Crystal; Symmetry; Method; Largest altermagnetic band splitting [eV]; Average AM spin splitting [eV]; Energy of the lowest non-altermagnetic order relative to the lowest altermagnetic order [meV per magnetic atom]
SrV2O5; Pmmn, #59; r2SCAN+U; 0.03; 0.003; 0.1
MgVF5; C2/c; r2SCAN+U; 0.02; 0.006; 0.0